monoclinic Sc3La2Si4 in #14 | r²SCAN | La 5d PDOS at E_F (states/eV/La atom): 1.02 | La 4f PDOS at E_F (states/eV/La atom): 0.090 | Sc 3d PDOS at E_F (states/eV/Sc atom): 1.24 | Si 3p PDOS at E_F (states/eV/Si atom): 0.21
rhombohedral PtCa3O6 in #148 | r²SCAN | Ca 3d PDOS at E_F (states/eV/Ca atom): 0.088 | Pt 5d PDOS at E_F (states/eV/Pt atom): 1.93 | O 2p PDOS at E_F (states/eV/O atom): 0.53
monoclinic In3Au2Y2 in #12 | r²SCAN | Y 4d PDOS at E_F (states/eV/Y atom): 0.66 | Au 5d PDOS at E_F (states/eV/Au atom): 0.082 | In 5s PDOS at E_F (states/eV/In atom): 0.049 | In 5p PDOS at E_F (states/eV/In atom): 0.33
orthorhombic InCo2Y2 in #71 | r²SCAN | Y 4d PDOS at E_F (states/eV/Y atom): 0.58 | Co 3d PDOS at E_F (states/eV/Co atom): 0.86 | In 5s PDOS at E_F (states/eV/In atom): 0.038 | In 5p PDOS at E_F (states/eV/In atom): 0.51
orthorhombic SnAu2Sc3 in #65 | r²SCAN | Sc 3d PDOS at E_F (states/eV/Sc atom): 0.93 | Au 5d PDOS at E_F (states/eV/Au atom): 0.10 | Sn 5s PDOS at E_F (states/eV/Sn atom): 0.030 | Sn 5p PDOS at E_F (states/eV/Sn atom): 0.22
Sr2Rh4SnSb3 in P-4m2 | r²SCAN | Sr 4d PDOS at E_F (states/eV/Sr atom): 0.43 | Rh 4d PDOS at E_F (states/eV/Rh atom): 0.63 | Sn 5s PDOS at E_F (states/eV/Sn atom): 0.038 | Sn 5p PDOS at E_F (states/eV/Sn atom): 0.41 | Sb 5s PDOS at E_F (states/eV/Sb atom): 0.034 | Sb 5p PDOS at E_F (states/eV/Sb atom): 0.41
orthorhombic Ga4Cu5Ca2 in #69 | r²SCAN | Ca 3d PDOS at E_F (states/eV/Ca atom): 0.41 | Cu 3d PDOS at E_F (states/eV/Cu atom): 0.091 | Ga 4s PDOS at E_F (states/eV/Ga atom): 0.064 | Ga 4p PDOS at E_F (states/eV/Ga atom): 0.45
orthorhombic Ga5Ni4La2 in #69 | r²SCAN | La 5d PDOS at E_F (states/eV/La atom): 0.47 | La 4f PDOS at E_F (states/eV/La atom): 0.070 | Ni 3d PDOS at E_F (states/eV/Ni atom): 0.42 | Ga 4s PDOS at E_F (states/eV/Ga atom): 0.026 | Ga 4p PDOS at E_F (states/eV/Ga atom): 0.30
orthorhombic ordered MnAs0.5P0.5 in #59 | r²SCAN | Mn 3d PDOS at E_F (states/eV/Mn atom): 0.46 | As 4s PDOS at E_F (states/eV/As atom): 0.046 | As 4p PDOS at E_F (states/eV/As atom): 0.34 | P 3p PDOS at E_F (states/eV/P atom): 0.32
orthorhombic VCr2O6 in #60 | r²SCAN+U | Cr 3d PDOS at E_F (states/eV/Cr atom): 0.14 | V 3d PDOS at E_F (states/eV/V atom): 0.028 | O 2p PDOS at E_F (states/eV/O atom): 0.059
ZrPtSb in Pnma | r²SCAN | Zr 4d PDOS at E_F (states/eV/Zr atom): 1.28 | Pt 5d PDOS at E_F (states/eV/Pt atom): 0.40 | Sb 5s PDOS at E_F (states/eV/Sb atom): 0.025 | Sb 5p PDOS at E_F (states/eV/Sb atom): 0.22
ScPS in P4/nmm | r²SCAN | Sc 3d PDOS at E_F (states/eV/Sc atom): 0.031 | P 3p PDOS at E_F (states/eV/P atom): 0.15 | S 3p PDOS at E_F (states/eV/S atom): 0.023
cubic BiAu2Y in #225 | r²SCAN | Y 4d PDOS at E_F (states/eV/Y atom): 0.41 | Au 5d PDOS at E_F (states/eV/Au atom): 0.052 | Bi 6s PDOS at E_F (states/eV/Bi atom): 0.032 | Bi 6p PDOS at E_F (states/eV/Bi atom): 0.39
orthorhombic Ga5IrSc3 in #38 | r²SCAN | Sc 3d PDOS at E_F (states/eV/Sc atom): 0.52 | Ir 5d PDOS at E_F (states/eV/Ir atom): 0.35 | Ga 4s PDOS at E_F (states/eV/Ga atom): 0.017 | Ga 4p PDOS at E_F (states/eV/Ga atom): 0.16
triclinic Au5Ag2Ge2 in #2 | r²SCAN | Ag 4d PDOS at E_F (states/eV/Ag atom): 0.034 | Au 5d PDOS at E_F (states/eV/Au atom): 0.067 | Ge 4s PDOS at E_F (states/eV/Ge atom): 0.060 | Ge 4p PDOS at E_F (states/eV/Ge atom): 0.33
Y3Rh9Ga3Si2 in P-62m | r²SCAN | Y 4d PDOS at E_F (states/eV/Y atom): 0.29 | Rh 4d PDOS at E_F (states/eV/Rh atom): 0.40 | Ga 4s PDOS at E_F (states/eV/Ga atom): 0.021 | Ga 4p PDOS at E_F (states/eV/Ga atom): 0.31 | Si 3p PDOS at E_F (states/eV/Si atom): 0.14